MoOCl4 adsorbed on a full inhibitor layer of (dimethylamino)trimethylsilane (bound by SiMe3(NMe2) → SiC5H14N* + ½ H2; 2.0 per nm²), less one molecule per cell, on bare Mo(110) surface (1.54 nm² cell) was studied in r2SCAN+rVV10, where its shortest distance from the molecule's O to the surface's Mo equals 2.10 Å, its shortest distance from the molecule's Mo to the surface's Mo equals 2.81 Å, its height of the precursor's Mo above the undisturbed layer's top heavy atom equals -2.8 Å and its net Bader charge of the adsorbed molecule equals -2.67 e.